Calculated properties

reaction Ru(Cp)* + H* → Ru* + CpH* on Al-terminated RuAl(100); rev-vdW-DF2 (remark: the saddle is only one stage's, and another may be higher; DFT didn't follow the whole path; the saddle is mainly another motion than the bond's breaking); breaking Ru-C bond distance at the TS: 2.20 Å; d(C–H) at the transition state for the incipient bond: 1.11 Å; absolute value of the transition-state imaginary frequency, frozen slab: 100 1/cm; total net Bader charge of the adsorbed species in the TS geometry: -2.44 e; ΔE_ZPE‡ for the forward reaction: 0.05 eV
Ru(dmbd)(CO)3* → Ru(CO)3* + dmbd* on Ru(10-15) at 5.9 NH per nm² precoverage, 1.69 nm² cell, dmbd: 2,3-dimethylbutadiene; rev-vdW-DF2 (remark: the layer rearranges into a higher form than its reference, and a lower one may exist; the search may have missed a lower arrangement of the layer); breaking Ru-C bond distance at the TS: 3.40 Å; absolute value of the transition-state imaginary frequency, frozen slab: 28 1/cm; total net Bader charge of the adsorbed species in the TS geometry: -1.14 e; ΔE_ZPE‡ for the forward reaction: -0.08 eV